Computed values

MoPt2 (Cmcm); DFT (LDA); density of electronic states g(E) within roughly 0.4 eV on either side of the Fermi level 0.597 states/eV per atom
In$_{4}$Ga$_{3}$As$_{4}$Sb$_{3}$ (R3m, no. 160), tellurium on the arsenic site (Te$_\text{As}$) (next to 4 Ga), 8.33% Te-doped; DFT-r2SCAN (remark: doubtful: the k-mesh, or the interpolation on it, may be too coarse); doped-site bond distance d$_{avg}$, averaged over the 4 nearest neighbours 2.819 Å
CaPb$_{2}$SnTe$_{4}$ (P2/m, no. 10), neutral missing tellurium atom (v$_\text{Te}$) (next to 1 Ca, 3 Pb and 2 Sn), periodic cell with 32 atoms; GW (G0W0 from PBEsol); theoretical max. energy gap near E$_{F}$ 0.915 eV; theoretical HOMO-LUMO energy gap ΔE$_{HL}$ 0.915 eV
Rb$_{3}$IrO$_{4}$ (I4/mmm, no. 139); r2SCAN+D3(BJ); theoretical max. energy gap near E$_{F}$ 0.565 eV; theoretical HOMO-LUMO energy gap ΔE$_{HL}$ 0.341 eV
VMoIr6 (P-6m2); r2SCAN+SOC; density of electronic states g(E) within roughly 0.4 eV on either side of the Fermi level 0.527 states/eV per atom
Sr4Ca4Mg3Ag (P1); vdW-DF-cx (remark: doubtful: it includes the strain energy of another functional's geometry); ΔH$_{f}$ -0.1 eV/atom
NbCoSi (P4/nmm, no. 129), indium on the silicon site (In$_\text{Si}$), on 1 of 8 sublattice sites; optB88-vdW (remark: doubtful: it includes the strain energy of another functional's geometry); substitutional energy 3.0 eV
Mg$_{3}$Nb$_{6}$O$_{11}$ (P$\bar{3}$m1, no. 164), chromium on the magnesium site (Cr$_\text{Mg}$) (6-fold site), on 1 of 6 sublattice sites; DFT-r2SCAN; cell parameter a 6.054 Å; unit cell dimension c 7.436 Å; doped-site bond distance d$_{avg}$, averaged over the 6 nearest neighbours 2.013 Å; ΔV$_{atom}$/V$_{atom}$ -0.260 %
Ni$_{9}$In$_{2}$Sn (P4/mmm, no. 123), palladium on the nickel site (Pd$_\text{Ni}$) (site 1 of 4), on 1 of 36 sublattice sites; DFT-r2SCAN; cell parameter a 3.712 Å; unit cell dimension c 11.08 Å; doped-site bond distance d$_{avg}$, averaged over the 12 nearest neighbours 2.666 Å; ΔV$_{atom}$/V$_{atom}$ 0.865 %
Zr2O (P-31m), neutral Zr vacancy, 27-atom cell; DFT-r2SCAN; density of electronic states g(E) within roughly 0.4 eV on either side of the Fermi level 0.581 states/eV per atom
Au$_{8}$Zn$_{2}$Sn (C2/m, no. 12); SevenNet-l3i5 (machine-learned potential); V/N 18 Å³/atom
Na$_{2}$TiO$_{3}$, (001)-oriented film, thickness ≈ 8 Å, Li substituted for the outermost Na; DFT-HSE06; theoretical energy band gap 5.3 eV
Si$_{6}$CGe$_{5}$ (C222, no. 21), gallium on the silicon site (Ga$_\text{Si}$) (next to 1 C), on 1 of 12 sublattice sites; DFT-r2SCAN; cell parameter a 5.329 Å; lattice constant b 16.09 Å; unit cell dimension c 5.357 Å; average distance from the dopant site to its nearest neighbor 2.093 Å; ΔV$_{atom}$/V$_{atom}$ 0.668 %
Hf$_{4}$N$_{3}$ (R3m, no. 160), niobium on the hafnium site (Nb$_\text{Hf}$) (site 2 of 4), on 1 of 16 sublattice sites; revTPSS; density of electronic states g(E) within roughly 0.4 eV on either side of the Fermi level 0.427 states/eV per atom
Cd$_{3}$Hg$_{2}$S$_{4}$Se (I$\bar{4}$m2, no. 119), (100) slab, 6.3 Å thick film; DFT-HSE06; theoretical minimum direct band gap 1.830 eV
Cu$_{9}$SbAs$_{2}$S$_{12}$ (I$\bar{4}$2m, no. 121), phosphorus on the arsenic site (P$_\text{As}$), on 1 of 4 sublattice sites; DFT-HSE06; substitutional energy -0.7 eV
Al$_{3}$In$_{2}$P$_{2}$Sb$_{3}$ (Imm2, no. 44); HSE12s (remark: doubtful: it includes the strain energy of another functional's geometry); formation energy referenced to the Imm2 phases of In$_{5}$P$_{2}$Sb$_{3}$ and Al$_{5}$P$_{2}$Sb$_{3}$ -8.587 meV atom⁻¹
MgCd$_{4}$Se$_{5}$ (Cm, no. 8), (010) slab, 6.4 Å thick film; DFT-PBEsol; E$_{vac}$ − E$_{VBM}$ 5.7 eV
CoNi2Ga3 (P4/mmm), Pt substituting for Co, 1 in 4; MS-PBEl; density of electronic states g(E) within roughly 0.4 eV on either side of the Fermi level 0.396 states/eV per atom; spin polarization around the Fermi energy -7.36 %; net magnetic moment of the simulation cell (spin only) 3.906 Bohr magnetons; largest on-site spin moment 1.214 Bohr magnetons
LiSeAsS (Cm, no. 8), (010) slab, 10.6 Å thick film; HSEsol; theoretical energy band gap 1.4 eV
LaTaN$_{2}$O (Pmc2$_{1}$, no. 26); DFT-PBEsol; bulk modulus 185 GPa
GdNbO$_{4}$ (gadolinium niobate) (I4$_{1}$/a, no. 88), (001) slab, 5.5 Å thick film; DFT-PBEsol; mean nearest-neighbor separation 1.920 Å; film thickness measured between the outermost atomic centers 4.551 Å; shortest nearest-neighbor distance 1.828 Å
Ta$_{13}$W$_{3}$ (Amm2, no. 38), neutral missing tantalum atom (v$_\text{Ta}$) (site 3 of 7), periodic cell with 32 atoms; DFT-r2SCAN; density of electronic states g(E) within roughly 0.4 eV on either side of the Fermi level 1.035 states/eV per atom
WMoSTe$_{3}$ (Cm, no. 8), iodine on the tellurium site (I$_\text{Te}$) (site 1 of 3), on 1 of 12 sublattice sites; HSEsol (remark: doubtful); theoretical max. energy gap near E$_{F}$ 0.606 eV
Nb2AsP (C2), Si substituting for P (site 2 of 2), 1 in 9; DFT-PBEsol; substitutional energy 1.5 eV
Mn2Hg5, (100) film, about 10 Å thick, with Ag for the outermost Hg; DFT-HSE06; density of electronic states g(E) within roughly 0.2 eV on either side of the Fermi level 0.377 states/eV per atom; spin polarization around the Fermi energy -25.46 %; largest on-site spin moment 4.490 Bohr magnetons
MgGaAlO$_{4}$ (Imma, no. 74); RPA@r2SCAN (remark: doubtful: it includes the strain energy of another functional's geometry); ΔH$_{f}$ -2.9 eV/atom
NpOSe (P4/nmm, no. 129), sulfur on the selenium site (S$_\text{Se}$), on 1 of 8 sublattice sites; DFT-r2SCAN; substitutional energy -1.7 eV
ScNi$_{2}$Al$_{3}$ (P6$_{3}$/mmc, no. 194), copper on the nickel site (Cu$_\text{Ni}$), on 1 of 16 sublattice sites; MACE-MPA-0 (machine-learned potential); substitutional energy 0.7 eV
Ca$_{3}$PtNi$_{8}$ (R$\bar{3}$m, no. 166), strontium on the calcium site (Sr$_\text{Ca}$) (20-fold site), on 1 of 9 sublattice sites; SOGGA; density of electronic states g(E) within roughly 0.4 eV on either side of the Fermi level 1.117 states/eV per atom; spin polarization around the Fermi energy -29.12 %; net magnetic moment of the simulation cell (spin only) 7.638 Bohr magnetons; largest on-site spin moment 0.389 Bohr magnetons
Mg$_{2}$B (P$\bar{3}$m1, no. 164), (11$\bar{2}$0) slab, 6.3 Å thick film; DFT-r2SCAN; mean nearest-neighbor separation 2.367 Å; film thickness measured between the outermost atomic centers 5.100 Å; shortest nearest-neighbor distance 1.609 Å
WNi$_{3}$ (P6$_{3}$/mmc, no. 194); EAM (force field) (remark: without LO-TO splitting); highest Γ-point phonon frequency 299 cm^-1